surface reaction MoOI4_ads → MoOI3_ads + I_ads on single-crystal Mo(321) by rev-vdW-DF2 -> Mo–I distance in the transition state, breaking bond 3.28 angstrom, magnitude of the TS imaginary frequency with the slab atoms held fixed 20 1/cm, net adsorbate charge at the transition state from Bader analysis -1.74 e, ΔE_ZPE‡ for the forward reaction 0.00 eV
I loss from MoO2I* to give MoO2* and I* on the Si-terminated (10-11) facet of hexagonal-phase MoSi2 by rev-vdW-DF2 (remark: the barrier may be too low, as DFT didn't follow the whole path) -> Mo–I distance in the transition state, breaking bond 3.31 angstrom, magnitude of the TS imaginary frequency with the slab atoms held fixed 34 1/cm, net adsorbate charge at the transition state from Bader analysis -2.21 e, ΔE_ZPE‡ for the forward reaction -0.01 eV